Simulation summary

Q: What does optB88-vdW give for FeRhPtAl (Pmmm)?
A: The magnetic moment is 0.95 μB per atom.